{"formula": "B2 MnNi", "case": "(110) surface", "xc": "r2SCAN", "work function φ [eV]": 4.59}